Simulation summary

## NH₂/NH-terminated amorphous Si₃N₄ (4.3 NH₂/nm², 4.3 NH/nm²), band of the Si-N stretch of NH2 bonded to Si (mixed with the motion of the slab's own bonds; the higher in wavenumber of 2 such; 4 modes per cell) at the reacting site before the step N-H* + SiMe3(NMe2) → N-SiMe3* + HNMe2, 1.2 nm² cell
PBEsol results
remark: such values missed their lab check in r2SCAN+rVV10; one small patch, and a learned potential made the glass
intensity-weighted average harmonic wavenumber: 863 cm^-1

## bare Ru(0001) surface, band of the torsion of CH3 bonded to three Ru (2 modes per cell) at the reacting site before the step AlMe2* → AlMe* + Me* (earlier: AlMe3 monomer dissociates at its bond to Me), 1.0 nm² cell
r2SCAN+rVV10 results
remark: such values missed their lab check in r2SCAN+rVV10; one Me had left the Al atom beforehand, which the equation doesn't show; other bonds also changed, which the equation doesn't show
intensity-weighted average harmonic wavenumber: 479 cm^-1
ω_harm (D in place of H): 340 cm^-1

## WC (space group P-6m2), N migration by the interstitial mechanism, at rest N takes a site of C and pushes that atom out, in the fastest direction, nearly isotropic, under 1 bar each of NH3 and H2, as if the solution stayed dilute and no compound formed
r2SCAN + harmonic transition-state theory results
remark: not checked against measurements; a lower path may have been missed
log10 permeability in atoms/(m·s) at 100 °C: -71.4
log10 permeability in atoms/(m·s) at 400 °C: -28.8
log10 permeability in atoms/(m·s) at 800 °C: -8.8

## Si-I, substitutional Se impurity paired with a substitutional Ga impurity, charge 0, spin 1/2, about C3v symmetry, nucleus: Si with 4 Si at 2.36 Å, 4.49 Å from the atom with the most spin, mean of 3 alike
PBEsol on HSE06 geometries results
remark: probably depends on the cell's size; the isotropic part lacks core polarization
²⁹Si isotropic hyperfine coupling constant: -13.4 MHz
anisotropic ²⁹Si hyperfine constant b (A∥ = a + 2b): 0.05 MHz

## cleavage of SiH₂Cl₂* into SiH₂Cl* and Cl* on NiSi(111) with Ni/Si termination and 1.9 preadsorbed EtCp per nm², 1.54 nm² cell
harmonic transition-state theory on r2SCAN+rVV10//rev-vdW-DF2 results
remark: the same calculation in rev-vdW-DF2 missed its lab check on clean surfaces' barriers; any barrier to entering the layer is left out; only an estimate, as no saddle converged
decadic logarithm of the reactive sticking coefficient at 300 °C in the absence of blocking by the layer: -0.2

## theta-Al2O3 (space group C2/m), Hf on Al's site next to Mg on Al's site, in its lowest form at each charge
HSE06 results
remark: the supercell may bias an open shell's anisotropy; not checked against measurements
lowest principal value of the elastic dipole tensor for q = +1, E_F = E_VBM (positive = expansive): 17.2 eV
intermediate principal value of the force dipole tensor (elastic dipole, positive for dilation of the crystal) in the +1 charge state, E_F at the valence band top: 23.1 eV
maximum eigenvalue of the elastic dipole tensor P_ij for q = +1 and E_F = E_VBM (positive = expansive): 25.5 eV

## β-Ga₂O₃ (space group C2/m), substitutional K impurity at the Ga site, charge +1, spin 3/2, on the Ga site with 4 O at a mean 1.84 Å, about C1 symmetry, nucleus: Ga with 6 O at 1.93 to 2.09 Å, 1.98 Å from the atom with the most spin
DD-PBE0 on HSE06 geometries results
remark: a lower, rearranged state exists
C_Q(⁶⁹Ga): 12.4 MHz
site spin magnetisation (Voronoi-cell integration): -0.008 electrons

## In-Zn-O in the amorphous phase (In:Zn at. ratio 2:1), O atom (bonded to 3 In and 1 Zn; 3.44 Å from the defect) at interstitial H (charge -1; as a hydroxyl; nearest metals In at 2.2 Å, In at 2.5 Å, Zn at 2.5 Å, In at 2.9 Å and Zn at 3.2 Å)
r2SCAN results
remark: such values missed their lab check; a learned potential made the glass; it may ionize in a larger cell; metals trap two of the electrons, and in HSE06 such forms are almost never as stable as charge +1; the sign means little, as η is near 1
NQCC C_Q for ¹⁷O: 2.32 MHz
quadrupole asymmetry parameter η: 0.99

## alpha-quartz GeO2 (space group P3121), Mn on Ge's site
r2SCAN with HSE06 band edges results
remark: less sure for a partly filled d or f shell; the carriers may be the host's own; a charge may not be stable; the host's gap may be too narrow; this method missed its lab check
(+2/+1) CTL above the VBM: 0.45 eV
(+2/+1) CTL below the CBM: 5.04 eV

## GaAs(110), with one OH on each top Ga and one H on each top As, recoil ejection of AsH from the surface, kick along the outward normal to the group AsH as a whole, which has 3 As-Ga bonds to the surface and whose As lies 2.08 Å below the highest atom, 1.35 nm² cell at 0 K
PBEsol on r2SCAN geometries results
remark: not checked against measurements
frozen-geometry removal energy E_rem of neutral AsH: 5.43 eV

## amorphous Al2O3 on bixbyite In2O3(001), Al atom (bonded to 4 O at 1.71 to 1.81 Å; 2.5 Å from the defect's centre; 0.7 Å into the amorphous Al2O3 from the interface) at an O vacancy (charge +2; 1.9 Å into the amorphous Al2O3 from the interface) in a stack
r2SCAN ΔSCF on HSE06 geometries results
remark: atoms' shifts narrowly missed their lab check; one small model of the interface; includes a wider rearrangement of the stack; the frozen core made Al's shifts 12% off in test molecules
core-level shift (CLS) of Al 2p from its mean binding energy inside the pristine (defect-free) amorphous Al₂O₃: -0.48 eV

## Ru-site Zn in amorphous Ru₅₀Ta₅₀, mean over sites
r2SCAN results
remark: not checked against measurements; a learned potential made the glass; only 2 sites gave a value; sites were chosen for an easy hop of the host's atom
vacancy binding energy, E_b, with a neighbouring Ru vacancy (positive if attractive): -0.20 eV
migration barrier into a neighboring Ru vacancy: 0.46 eV

## Mo3 Si1 (space group Pm3̄n), Al diffusion via vacancies, on Mo's site, paired with a vacancy of Mo
r2SCAN results
q_Bader(Al) at the transition state: 1.81 e
transition-state aluminum magnetic moment: 0 μ_B
relaxation volume ΔV_rel at the transition state: -3.6 Å^3
shortest Al-Mo interatomic distance at the saddle point: 2.46 Å
shortest Al-Si interatomic distance at the saddle point: 2.54 Å

## SiH₃-SiH₃ silicon cluster model with its Si-Si bond oxidized by HO₂⁻ in aqueous solution, no further explicit waters, etchant at 1 mol/L, multistep oxidation
r2SCAN-D4/SMD//B3LYP-D4 results
remark: this method missed its lab check; with so few waters the barrier may be far off
overall free-energy barrier ΔG‡ (25 °C, largest climb from the reactants or any earlier minimum): 34.3 kJ/mol
decadic logarithm of the Eyring–Polanyi rate per bond in s⁻¹ at 25 °C with etchant at 1 mol dm⁻³: 6.8

## V_O in a-Ga-Sn-Zn-O (Ga:Sn:Zn = 1:2:4), mean over sites
HISS + transition-state theory with r2SCAN prefactors results
remark: a learned potential made the glass; not checked against measurements
log10 of the vacancy jump rate in Hz at 100 °C, lowest-barrier jump, charge state +2: 3.6
log10 of the vacancy jump rate in Hz at 250 °C, lowest-barrier jump, charge state +2: 6.3
log10 of the vacancy jump rate in Hz at 400 °C, lowest-barrier jump, charge state +2: 7.9

## interstitial B near the interface of HfO2/SiO2 on Si(001) (model 2), 0.0 Å into the amorphous SiO2 from interface 3, the second interface of SiO2 with HfO2, bonded to 2 O at charge +3, bonded to 2 Hf + 1 O at charge -1
r2SCAN results
remark: one site in one model; a lower electronic state wasn't relaxed; includes a wider rearrangement of the stack; the defect moves or rebonds away from this site; not converged with the cell's size; its depth differs with its charge; the same calculation in HSE06 missed its lab check
U_eff (q = 0): -1.41 eV